ordered OsSi₀.₅Ge₀.₅ [P2₁] by HSEsol (remark: doubtful: it includes the strain energy of another functional's geometry) → enthalpy of mixing ΔH_mix from the P213 end members OsGe and OsSi 12.77 meV per atom
Be₁₂Au [I4/mmm], Ag atom occupying an Au lattice site (Ag(Au)), 1 in 4 by r2SCAN → DOS near E_F (about ±0.4 eV) 0.230 states/eV per atom
ordered In₀.₄Ga₀.₆P₀.₈As₀.₂ [Imm2] by r2SCAN → calculated energy band gap 1.36 eV
Cs₂PtIClBr₂ [Pm] by PET-OMat-S (machine-learned potential) → E_f -1.32 eV/atom
(11-20) SrPtZn surface [P-6m2], 10.8 Å film by HSE12s+SOC → DOS near E_F (about ±0.2 eV) 0.364 states/eV per atom
La₂PdNi₃Ga₄ [P-4m2], neutral antisite Ni on the La sublattice (Ni(La)), 30-atom cell by SOGGA11 → DOS near E_F (about ±0.4 eV) 0.705 states/eV per atom
HgZn₂S₃ [P2₁] by PET-OMat-S (machine-learned potential) → mean atomic volume 22.3 Å3/atom
(10-10) NbMo₂ surface [P-3m1], 15.5 Å film by r2SCAN → mean distance to the closest neighbouring atom 2.685 Å, film thickness (nucleus to nucleus) 14.10 Å, shortest nearest-neighbor distance 2.554 Å
(101) BaIr₂B₂ surface [I4/mmm], 7.4 Å film by HSE06 (remark: doubtful: it includes the strain energy of another functional's geometry) → surface energy σ 1.47 J/m²
ZrNb₂CN₂ [P-3m1] by TM (remark: doubtful: it includes the strain energy of another functional's geometry) → E_f -1.24 eV/atom
FePt₃Ni₄ [Immm] by HSE06 (remark: doubtful: it includes the strain energy of another functional's geometry) → E_f -0.35 eV/atom
PtPdCuSn [I-4m2], Ga atom occupying a Pt lattice site (Ga(Pt)), 1 in 8 by optPBE-vdW (remark: doubtful: it includes the strain energy of another functional's geometry) → substitution energy E_sub 1.20 eV
(10-10) BaRh₂In surface [R-3m], 4.0 Å film by r2SCAN+SOC → work function Φ 3.05 eV
ScRhNiSi3 [C2/m], Sn substituting for Si (3-fold site), 1 in 24 by SCAN+rVV10 → DOS near E_F (about ±0.4 eV) 0.350 states/eV per atom
ordered In₀.₅Ga₀.₅Se₀.₇₅Te₀.₂₅ [Pm], two-dimensional (2D) nanosheet, 1 layer by PBEsol+D3(BJ) (remark: doubtful) → ionization potential 5.92 eV
In₄NPAs₂ [P-42m], neutral In vacancy defect (Vac(In)), 32-atom cell by r2SCAN+D3(BJ)-ATM → DOS near E_F (about ±0.4 eV) 0.333 states/eV per atom
Sn₃PtS₈ [P2/m] by MS-PBEl → directionally averaged hole effective mass (harmonic mean) 1.769 m0
CoPdSb2 [P-3m1], (10-10) surface, 6.8 Å film by HISS (remark: doubtful: it includes the strain energy of another functional's geometry) → surface energy σ 1.02 J/m²
(010) GdSn₂ surface [Cmcm], 8.1 Å film by PBEsol → magnetization M 2.38 μ_B/atom
PaP2 [P4/nmm], W substituting for Pa, 1 in 8 by HSE06 → DOS near E_F (about ±0.4 eV) 0.451 states/eV per atom
(010) CuSnSbSe₃ surface [P2₁/m], 6.0 Å film by HSE06 (remark: doubtful: it includes the strain energy of another functional's geometry) → surface energy σ 0.27 J/m²
ZrIrNiAl [F-43m] by PET-OMat-S (machine-learned potential) → E_f -0.75 eV/atom
HoNi₂Ge₂ [I4/mmm] by HSE06 (remark: not the ground state) → calculated energy band gap 0.00 eV
YbBr2 [Pbca] by HSE06 (remark: doubtful) → calculated energy band gap 3.14 eV
corundum-type V₂O₃ by LDA → DOS near E_F (about ±0.4 eV) 0.826 states/eV per atom, near-E_F spin polarization 48.29 %, maximum site-projected spin moment 1.283 μ_B; vs experiment: ordered moment 1.2 μB (for V)
L12 TiRh₃ by LDA → DOS near E_F (about ±0.4 eV) 0.901 states/eV per atom
TaVGe [Pnma] by AM05 (remark: doubtful: it includes the strain energy of another functional's geometry) → E_f -0.47 eV/atom
BaMgS2 [Pnma] by HSE06 → calculated lowest direct bandgap 3.381 eV, directionally averaged hole effective mass (harmonic mean) 0.738 m0
NbWCN [Cm], neutral N vacancy defect (Vac(N)) (next to 1 Nb and 5 W), 24-atom cell, from the pure elements by HSE06 (remark: doubtful: it includes the strain energy of another functional's geometry) → energy of formation 4.12 eV
(100) NbW₈ surface [I4/mmm], 14.3 Å film by PET-OMat-S (machine-learned potential) → surface energy σ 3.95 J/m²
IrGaGe2 [Cmcm], (110) surface, 7.1 Å film by r2SCAN → work function Φ 4.49 eV
PdAuBi₄ [P2₁/c] by PBEsol → DOS near E_F (about ±0.4 eV) 0.465 states/eV per atom